Calculated properties

According to HSE06+D3(BJ), NbVSe4 [Pm] has a formation energy of -0.93 eV/atom.
According to CHGNet 0.3.0 (machine-learned potential), Ti6Y2N [P-3m1] has a volume of 18.3 Å³/atom.